DFT (PBEsol) predicts that TiO [P-62m] has a resistivity at 300 K of a square wire 8 nm wide of 56.3 μΩ cm.
DFT (PBEsol) predicts that Ta2BSe2 [P-3m1] has a resistivity at 300 K of a square wire 8 nm wide of 50.6 μΩ cm.